compound & case & method & remark & Bader partial charge on the scandium atom [e] & sum of the Bader charges of the ligands [e] & outward relaxation of the Sc atom [angstrom] & smallest bond length linking the scandium atom to the surface [angstrom] & number of surface bonds retained by the Sc atom \\
\hline
(100) ScF3 at the fivefold site & top Sc atom (originally bonded to 5 F) carrying 3 CF3COO (the surface has 3 F fewer), 1.62 nm² cell & r²SCAN+rVV10 & a state may be metastable; includes a rearrangement of the surface & 2.28 & -2.25 & 0.18 & 2.02 & 4 \\